Calculated properties

ScInGa2O6 (space group P-3m1, No. 164) was studied in r2SCAN, where its atomic volume equals 11.2 Å^3/atom.
Within GFN1-xTB (tight binding), Ga2Al4NAs5 (space group P3m1, No. 156) is found to have an atomic volume of 20.7 Å^3/atom.